Simulation summary

a-InGaZnO4 obtained at a quenching rate of 270 K ps⁻¹, O atom (bonded to 2 Ga and 1 Zn; 3.70 Å from the defect) at an O vacancy holding one H (charge -1; as H on metal; the missing O was bonded to 2 In and 1 Zn; nearest metals In at 1.9 Å, In at 2.0 Å, In at 2.6 Å, Ga at 3.2 Å and Ga at 3.3 Å) / DFT (r2SCAN) (remark: such values missed their lab check; a learned potential made the glass; metals trap two of the electrons, and in HSE06 such forms are almost never as stable as charge +1; includes a lasting rearrangement of the glass) / ¹⁷O quadrupolar coupling constant C_Q 5.65 MHz / EFG tensor asymmetry 0.46